First-principles data

Ta6WC7 [C2/m], (100) surface plane, 9.8 Å film by HLE17 → work function φ 4.53 eV
Pd5Ag, (010) thin film, about 12 Å thick, with Pt for the outermost Pd by HSE06 hybrid DFT → work function φ 5.91 eV
Zr2Co3Al [P6_3/mmc], (10-10) surface plane, 4.4 Å film by HSE06 hybrid DFT (remark: doubtful) → work function φ 3.37 eV
Ta3Mo5 [I4mm], (100) surface plane, 11.2 Å film by r2SCAN meta-GGA → work function φ 4.58 eV
Nb5Sn [Cmmm], (100) surface, 4.6 Å film by AM05 → work function φ 4.02 eV
TaMo [P4/nmm], (100) surface plane, 8.0 Å film by r2SCAN meta-GGA → work function φ 3.85 eV
Ti2TaBi, (110) thin film, about 12 Å thick, with As for the outermost Bi by r2SCAN meta-GGA → work function φ 4.14 eV
ScAl2Si [I-4m2], (100) surface plane, 3.9 Å film by r²SCAN+D3(BJ) → work function φ 3.95 eV
Nb2PdSi2 [P4/mbm], (100) surface plane, 12.8 Å film by vdW-DF2 → work function φ 4.11 eV
V2FePt3 [Cmmm], (010) surface plane, 5.7 Å film by r²SCAN+rVV10 (remark: not the ground state) → work function φ 4.94 eV
inverse Heusler Fe2CoSi [F-43m], (110) surface plane, 5.9 Å film by optB88-vdW → work function φ 4.80 eV
Ru2PtGa3 [Cmmm], (100) surface plane, 8.4 Å film by WC → work function φ 4.92 eV
MgLa2P2, (100) thin film, about 12 Å thick (on the ordered crystal's own axes), with Y for the outermost La by HSE06 hybrid DFT → work function φ 2.84 eV
Ca2HfIr3 [P6_3/mmc], (10-10) surface plane, 9.8 Å film by DFT (PBEsol) → work function φ 3.25 eV
Y3NiIn3Sn2 [P-62m], (10-10) surface plane, 6.5 Å film by r2SCAN meta-GGA (remark: doubtful) → work function φ 3.69 eV
SiBiTe3, Pb atom occupying a Bi lattice site in a sheet, 1 in 6 by DFT (PBEsol) (remark: doubtful) → work function φ 5.16 eV